First-principles data

Formula & Space group & Case & Method & Surface energy σ [J m⁻²] \\
\hline
strontium thorate (SrThO3) & R3c & (10-10) surface & r2SCAN meta-GGA & 1.2 \\